{"formula": "Ni3Pd3CoMn", "sg": "P-4m2, tetragonal", "case": "+1% uniaxial strain along [001]", "xc": "PBEsol", "average lateral strain [%]": -0.366}
{"formula": "PbSnNb2O6", "sg": "P4/mmm", "xc": "PBEsol", "lattice constant a [angstrom]": 4.031, "c lattice constant [angstrom]": 8.050, "ρ [g/cm3]": 7.714, "average distance from each atom to its closest neighbor [angstrom]": 2.179}
{"formula": "TaHfB2", "sg": "P4/mmm, tetragonal", "case": "on the lattice of HfTaC2", "xc": "PBEsol", "elastic Debye temperature θD [K]": 517.4}
{"formula": "ZrFe2CaO6", "sg": "R3, rhombohedral", "xc": "PBE", "largest on-site spin moment [Bohr magnetons]": 3.713}